Simulation summary

When a (010) slab of La2YIn3Te6 (space group #12) (6.7 Å thick) is calculated with DFT-PBEsol (remark: doubtful: the gap is so narrow that the bands may be crossed or inverted), the computed direct band gap is 0.387 eV. When a (10-10) slab of Ga5AlN3As3 (space group #157) (10.7 Å thick) is calculated with HISS, the computed direct band gap is 0.947 eV. We ran DFT-HSE06 on the (010) surface of Rb2AuCuTe2 (space group C2/m) (8.1 Å film) and found that its computed direct band gap is 0.829 eV. When BaHfWN4 (space group #11) is calculated with TPSS, the computed direct band gap is 2.071 eV. When a (100) slab of rubidium silver bismuth chloride (space group #87) (3.7 Å thick) is calculated with DFT-PBEsol (remark: doubtful: the gap is so narrow that the bands may be crossed or inverted), the computed direct band gap is 0.041 eV. We ran N12-SX on MgHg4Se5 (space group I-4m2) and found that its computed direct band gap is 0.358 eV. We ran HSEsol+SOC on a (101) slab of MgTaN2 (space group #141) (3.8 Å thick) and found that its computed direct band gap is 0.827 eV. When a (001) slab of ordered Si0.5Sn0.5 (space group #69) (H-terminated 5.5 Å slab) is calculated with r²SCAN+SOC, the computed direct band gap is 1.059 eV. When a (11-20) slab of KLuO2 (space group #194) (6.7 Å thick) is calculated with HISS+SOC, the computed direct band gap is 3.691 eV. When the (100) surface of Na4InBr5 (space group I4/m) (9.6 Å film) is calculated with DFT-PBEsol, the computed direct band gap is 3.105 eV. We ran HSE06@PBE on a two-dimensional (2D) nanosheet of ordered WS1.5Se0.5 (space group #8) (1L) and found that its computed direct band gap is 2.308 eV. We ran DFT-HSE06 on the (010) surface of CdZnS2 (space group Cm) (7.9 Å film) and found that its computed direct band gap is 3.014 eV. When lithium azide (space group #166) is calculated with DFT-HSE06, the computed direct band gap is 5.681 eV. We ran DFT-HSE06 on a (010) slab of HgZn2S3 (space group #43) (5.9 Å thick) and found that its computed direct band gap is 2.840 eV. When a (001) slab of Tl2TeCl2Br4 (space group #12) (12.1 Å thick) is calculated with DFT-PBEsol, the computed direct band gap is 2.266 eV. We ran DFT-HSE06 on K2Mg2Si2O7 (space group #162) and found that its computed direct band gap is 7.058 eV.